Simulation summary

When the aqueous cleavage of the Si-O bond of SiF3-OSiH3 (a cluster model of SiO2) by HO2⁻ (keeping its O-O bond) (3 further explicit waters, etchant at 1 mol/L, associative path) is calculated with r2SCAN-D4/SMD//B3LYP-D4 (remark: this method missed its lab check; no saddle was found, so a constrained structure stands in for it; in ωB97M-V/SMD it lies below a neighboring minimum, so is no barrier from that side), the Gibbs energy of the first transition state relative to the separated reactants (Si-O forms, 25 °C) is 15.0 kJ/mol.
We ran optB88-vdW//r2SCAN+rVV10 on the reaction iPrOH → OiPr* + H* (by O-H scission, opening one of the surface's Si-O bonds; iPrOH = isopropanol) on amorphous SiO<sub>2</sub> with a methylated surface, used as a model of SiOCH, having 2.8 Si-CH<sub>3</sub> and 1.4 OH per square nanometer (1.45 nm² supercell) (remark: r2SCAN+rVV10 missed its lab check on barriers; one patch of a glass that a learned potential made; the slab may have a lower form) and found that its activation barrier (from the adsorbed state) is 1.48 eV and its transition-state energy (relative to the separated reactants) is 0.52 eV.
When Y-substituted wurtzite AlN (16.7% cation-site substitution) (single-domain (0001) epitaxial film, -1% biaxial strain, alloy modeled by one Al<sub>40</sub>Y<sub>8</sub>N<sub>48</sub> SQS) is calculated with r²SCAN (remark: not checked against measurements), the elastic constant C11 is 328 GPa, the elastic constant C12 is 147 GPa, the elastic constant C13 is 120 GPa, the elastic constant C33 is 309 GPa and the elastic constant C44 is 91 GPa.
When the surface reaction NH_ads + O_ads → OH_ads + N_ads on Ru(0001) is calculated with rev-vdW-DF2, the N-H distance in the transition state (breaking bond) is 1.30 Å, the H-O distance in the transition state (forming bond) is 1.30 Å, the magnitude of the transition state's imaginary frequency (rigid slab) is 1657 cm-1, the net Bader charge on the adsorbate in the transition state is -1.40 e and the zero-point correction to the forward barrier is -0.15 eV.
We ran rev-vdW-DF2 on gaseous Al(tmeda)H3 in the saturated vapor over solid Al(tmeda)H3 (chain-like P21/c structure with a 4-formula-unit primitive cell) (remark: this method missed its lab check on differences between like compounds; melting and decomposition are ignored; this method overstates metal-organics' vapor pressures, on average over tenfold; this functional's sublimation energies depend on the pseudopotentials) and found that its mole fraction (at the temperature where the vapor pressure is 1 Torr) is 1.
When the Al adatom on Au-terminated fluorite AuAl2(100) (ideal cut, lowest-energy termination) is calculated with r2SCAN + transition-state theory with r2SCAN vibrations (remark: this method missed its lab check on pure metals' adatoms; its lowest form is 2 × Al vacancy plus 3 × Al adatom; may not be converged with the cell's size; this ideal face wouldn't be stable in equilibrium), the log10 of the defect's own diffusion coefficient in cm²/s at 300 °C is -10.3.
When Lu-substituted wurtzite GaN (16.7% cation-site substitution) (single-domain (0001) epitaxial film, +1% biaxial strain, alloy modeled by one Ga<sub>40</sub>Lu<sub>8</sub>N<sub>48</sub> SQS) is calculated with r²SCAN (remark: not checked against measurements), the elastic constant C11 is 288 GPa, the elastic constant C12 is 121 GPa, the elastic constant C13 is 107 GPa, the elastic constant C33 is 276 GPa and the elastic constant C44 is 85 GPa.
When the etch step (*Si)2(*SiF)SiF → (*Si)2SiF2 + *Si (F moving from its neighbour; once the site has reacted with 1 F2) on p(2×2) asymmetric-dimer reconstruction of bare Si(100) (1.18 nm² surface cell) is calculated with transition-state theory on HSE06-D3(BJ)//r2SCAN+rVV10 (remark: r2SCAN+rVV10 missed its lab check on barriers), the log10 of the rate constant of crossing the barrier in s⁻¹ (25 °C) is -20.0, the log10 of the rate constant of crossing the barrier in s⁻¹ (250 °C) is -5.8 and the log10 of the rate constant of crossing the barrier in s⁻¹ (600 °C) is 1.8.
When an isolated Ru adatom on Co(0001) with 25% Pd in the top layer is calculated with r2SCAN+rVV10 (remark: not checked against measurements; the added element's arrangement is assumed), the hopping diffusion barrier in the easiest direction is 0.771 eV and the barrier for exchange with a surface atom is 1.473 eV.
When a Zn atom (bonded to 4 O; 3.76 Å from the defect) at interstitial H (charge -1; as H on metal; nearest metals Zn at 1.7 Å, Zn at 1.7 Å, Ga at 2.8 Å, Zn at 3.0 Å and In at 3.1 Å) in In-Ga-Zn oxide (amorphous, 5:1:6 metal atomic ratio) is calculated with HSE06 on r2SCAN geometries (remark: such values missed their lab check; a learned potential made the glass; usually not the lowest form at this charge), the quadrupole coupling C_Q of ⁶⁷Zn is 26.2 MHz.
We ran HSE06-D3(BJ)//r2SCAN+rVV10 on the reaction SiCl4 → SiCl3* + Cl* on bare Ge(100) slab with buckled Ge–Ge dimers in p(2×2) periodicity (1.28 nm² supercell) (remark: r2SCAN+rVV10 missed its lab check on barriers; a lower path may exist) and found that its activation barrier (from the adsorbed state) is 0.48 eV and its transition-state energy (relative to the separated reactants) is -0.15 eV.
When an isolated Ru atom dissolved in borosilicate glass (B/Si = 4/15) (defect charge -1, E<sub>F</sub> at mid-gap, mean over cells (lowest-energy site in each)) is calculated with PBEsol on r2SCAN geometries (remark: not checked against measurements; the glass is a bond-switching model), the solution energy (against bulk Ru) is 6.51 eV and the solution energy (against a free Ru atom) is -1.26 eV.